{"formula": "rhodium monosilicide", "sg": "Pnma", "case": "substitutional calcium impurity at the silicon site", "xc": "r²SCAN", "partial charge on calcium from Bader analysis [e]": 1.22, "magnetic moment on the Ca atom [μ_B]": 0, "defect relaxation volume [Å³]": 12.3, "shortest calcium-rhodium distance [angstrom]": 2.57, "shortest calcium-silicon distance [angstrom]": 2.87}
{"formula": "MoC", "sg": "P-6m2", "case": "Ca migration by the vacancy mechanism, on Mo's site, paired with a vacancy of Mo", "xc": "r²SCAN", "Bader charge on Ca at the saddle point [e]": 1.26, "Ca magnetic moment at the saddle point [μ_B]": 0, "relaxation volume at the saddle point [Å³]": 7.5, "shortest Ca-C interatomic distance at the saddle point [angstrom]": 2.27, "shortest Ca-Mo interatomic distance at the saddle point [angstrom]": 2.84}
{"formula": "isolated Ca atom on defective free-standing ML GaS (one V_S, upper face)", "case": "where it lands from above", "xc": "r2SCAN+rVV10", "atoms-in-molecules (AIM) charge on Ca [e]": 1.49, "Hirshfeld-partitioned spin magnetization on Ca [μ_B]": 0.00, "net spin moment [μ_B]": 0.0, "r_min(Ca–S) [angstrom]": 2.56, "r_min(Ca–Ga) [angstrom]": 2.85}
{"formula": "one Ca atom on free-standing monolayer 1H-MoSe2 with O in place of one Se of the upper face", "case": "where it lands from above", "xc": "r2SCAN+rVV10", "atoms-in-molecules (AIM) charge on Ca [e]": 1.55, "Hirshfeld-partitioned spin magnetization on Ca [μ_B]": 0.00, "net spin moment [μ_B]": 2, "r_min(Ca–O) [angstrom]": 2.07, "r_min(Ca–Se) [angstrom]": 2.87, "r_min(Ca–Mo) [angstrom]": 3.32}
{"formula": "metallic silver", "sg": "Fm-3m", "case": "calcium at a substitutional site", "xc": "r²SCAN", "partial charge on calcium from Bader analysis [e]": 1.35, "magnetic moment on the Ca atom [μ_B]": 0, "defect relaxation volume [Å³]": 10.1, "shortest calcium-silver distance [angstrom]": 2.98}
{"formula": "m-hafnium(IV) oxide", "case": "calcium–sulfur defect pair (Ca_Hf–S_O), charge +2, on the O site with 3 Hf at 2.04 to 2.14 Å, atom: Ca with 6 O at 2.13 to 2.34 Å and 1 S at 2.82 Å, part of the defect", "xc": "r²SCAN", "ground-state Bader charge of Ca [e]": 1.56}
{"formula": "an extra Ca atom in hydrogenated amorphous silicon carbonitride (SiCN:H) with 21% H", "case": "charge 0, mean over cells' lowest sites", "xc": "r²SCAN", "remark": "the glass is a bond-switching model; the guest binds to a flaw of the glass in some cells", "atoms-in-molecules (AIM) charge on Ca [e]": 1.57, "net spin moment [μ_B]": 0.0}